Simulation summary

Compound, Case, Method, Remark, Log10 of the uptake rate on Cu(111) over that on SiOCH (150 °C), Log10 of the uptake rate on Cu(111) over that on SiOCH (250 °C), Log10 of the uptake rate on Cu(111) over that on SiOCH (350 °C)
"bare Cu(111) versus methylated amorphous SiO2 (a model of SiOCH), with 2.8 Si-CH3 and 1.4 OH per nm²", "initial uptake of RuO4 after the inhibitor pyridine (100 Pa; a full layer wherever it stays), precursor at 10 Pa", transition-state theory on r2SCAN+rVV10 (no better than guessing on published processes), "this method missed its lab check on sticking probabilities; first steps on ideal surfaces, not a film's selectivity; one patch of a glass that a learned potential made; the slab may have a lower form; this approach missed its lab check on selectivity; uptake on Cu(111) is rough; uptake on SiOCH may be too low", 13.2, 11.5, 10.2